Calculated properties

| compound | symmetry | method | formation enthalpy [eV atom⁻¹] |
|---|---|---|---|
| Fe2Al3Sn | Fd-3m, No. 227 | DFT-PBEsol | -0.11 |